{"compound": "3C-SiC", "space_group": "F-43m, cubic", "system": "Cl at an interstitial site, charge +1", "method": "HSE06 hybrid DFT", "remark": "from a small supercell, whose images affect the defect strongly", "distance from Cl to Si (the 2nd to 3rd nearest Si) [Å]": 2.38, "stretching force constant between Cl and Si (the 2nd to 3rd nearest Si) [eV/Å²]": 5.7}